At the DFT-PBEsol level, the (110) facet of tetragonal Ag1 I1 O4 (I-42m, #121) (thickness t = 11.1 Å) (remark: doubtful: it includes the strain energy of another functional's geometry) shows a surface energy of 0.1 J/m2.
According to DFT-PBEsol, the (11-20) facet of trigonal ordered Cd0.5Mg0.5S0.5Te0.5 (P3m1, #156) (thickness t = 4.3 Å) has a surface energy of 0.3 J/m2.
According to DFT-PBE, the (100) facet of monoclinic Al5 In2 (C2/m, #12) (thickness t = 4.5 Å) (remark: doubtful: it includes the strain energy of another functional's geometry) has a surface energy of 0.8 J/m2.
According to PET-OMat-S (machine-learned potential), the (10-10) surface of V2AlC MAX phase (P63/mmc) (5.0 Å film) has a surface energy of 2.8 J/m2.
According to DFT (r2SCAN), the (10-10) facet of trigonal Be2 Ga1 Ti3 (P-3m1, #164) (thickness t = 11.0 Å) (remark: doubtful: it includes the strain energy of another functional's geometry) has a surface energy of 2.2 J/m2.
At the DFT-PBEsol level, the (11-20) surface of TaNbCP (P-6m2) (8.1 Å film) (remark: doubtful: the cells may differ in a second way, such as a distortion that only some of them made, so their differences needn't come from the stated change) shows a surface energy of 0.4 J/m2.
According to MACE-MPA-0 (machine-learned potential), the (001) surface of orthorhombic TiNiSi (Pnma) (14.1 Å film) has a surface energy of 2.5 J/m2.
According to PET-MAD-S 1.6 (machine-learned potential), the (110) facet of zinc-blende CdSe (thickness t = 6.6 Å) has a surface energy of 0.4 J/m2.
According to EAM (force field), the (10-10) facet of hexagonal close-packed Ru (thickness t = 4.6 Å) has a surface energy of 2.9 J/m2.
According to PET-MAD-S 1.6+D3(BJ) (machine-learned potential), the (11-20) surface of wurtzite ZnSe (P63mc) (4.0 Å film) has a surface energy of 0.5 J/m2. Experiment gives ZnSe (F-43m) a surface energy of 0.6 J/m² ((110) face, fracture energy, fracture experiments).
According to SevenNet-l3i5 (machine-learned potential), the (0001) facet of trigonal Al2 N3 Sc1 (P-3m1, #164) (thickness t = 12.7 Å) has a surface energy of 0.6 J/m2.
At the r²SCAN+D4 level, the (11-20) surface of Cd2Zn3S3Te2 (R3m) (8.4 Å film) (remark: doubtful: it includes the strain energy of another functional's geometry) shows a surface energy of 0.3 J/m2.
At the DFT (r2SCAN) level, the (110) surface of TiVCN (P4/mmm) (6.2 Å film) shows a surface energy of 1.5 J/m2.
At the DFT-PBEsol level, the (100) facet of monoclinic Co4 Pd3 (C2/m, #12) (thickness t = 10.4 Å) shows a surface energy of 2.3 J/m2.
At the WC level, the (110) surface of CsCl-type RhIn (Pm-3m) (9.0 Å film) (remark: doubtful: it includes the strain energy of another functional's geometry) shows a surface energy of 1.3 J/m2.
According to PBE+D3(BJ), the (10-10) facet of cinnabar HgTe (thickness t = 6.5 Å) (remark: doubtful: it includes the strain energy of another functional's geometry) has a surface energy of 0.5 J/m2.
According to DFT (LDA), the (010) facet of Na2SO4-V (thickness t = 12.2 Å) (remark: doubtful: it includes the strain energy of another functional's geometry) has a surface energy of 0.5 J/m2.
According to PET-MAD-S 1.6 (machine-learned potential), the (11-20) facet of rhombohedral As1 B1 Ga1 Sb1 (R3m, #160) (thickness t = 3.8 Å) has a surface energy of 0.7 J/m2.
According to DFT-PBE, the (100) facet of tetragonal ordered Ga0.8Al0.2P (I-4, #82) (thickness t = 17.4 Å) has a surface energy of 1.1 J/m2.
According to DFT (r2SCAN), the (001) facet of monoclinic ZrO2 (thickness t = 5.3 Å) (remark: doubtful: the cells may differ in a second way, such as a distortion that only some of them made, so their differences needn't come from the stated change) has a surface energy of 1.4 J/m2. When ZrO2 (monoclinic, P21/c) is measured, the mean surface energy is 1.9 J/m² (surface enthalpy, derived from experimental data).
At the DFT-PBE level, the (100) facet of orthorhombic Co3 Pd1 (Imm2, #44) (thickness t = 5.1 Å) (remark: doubtful: it includes the strain energy of another functional's geometry) shows a surface energy of 2.4 J/m2.
According to DFT-PBEsol, the (110) surface of FePtNi2 (Pmmm) (6.3 Å film) has a surface energy of 2.1 J/m2.
According to DFT-PBE, the (0001) facet of hcp Rh (P63/mmc, #194) (thickness t = 8.8 Å) has a surface energy of 2.0 J/m2.
At the EAM (force field) level, the (11-20) facet of rhombohedral Mg1 Zr1 (R-3m, #166) (thickness t = 10.6 Å) shows a surface energy of 1.4 J/m2.
According to PBE+D3, the (100) surface of In2AlSb3 (I-4m2) (9.1 Å film) (remark: doubtful: it includes the strain energy of another functional's geometry) has a surface energy of 0.5 J/m2.
According to DFT-PBE, the (100) facet of monoclinic C1 Na4 O6 Zr1 (C2, #5) (thickness t = 14.0 Å) has a surface energy of 0.5 J/m2.
According to MACE-MPA-0 (machine-learned potential), the (001) facet of orthorhombic Au1 K1 Na2 O2 (Pnnm, #58) (thickness t = 4.0 Å) has a surface energy of 0.4 J/m2.
At the DFT (r2SCAN) level, the (001) facet of scheelite SrWO4 (thickness t = 11.8 Å) shows a surface energy of 0.5 J/m2.
At the PET-OMAD-S (machine-learned potential) level, the (10-11) facet of trigonal Li2 N2 Sn1 (P-3m1, #164) (thickness t = 7.6 Å) shows a surface energy of 0.8 J/m2.
According to PET-OMAD-S (machine-learned potential), the (10-10) facet of trigonal F3 Lu1 (P-3m1, #164) (thickness t = 6.7 Å) has a surface energy of 0.3 J/m2.
At the SevenNet-0 (machine-learned potential) level, the (10-10) surface of L11 NiCu (R-3m) (3.5 Å film) shows a surface energy of 1.8 J/m2.
According to DFT (r2SCAN), the (010) surface of ZrSn2 (Fddd) (4.8 Å film) (remark: doubtful: it includes the strain energy of another functional's geometry) has a surface energy of 1.2 J/m2.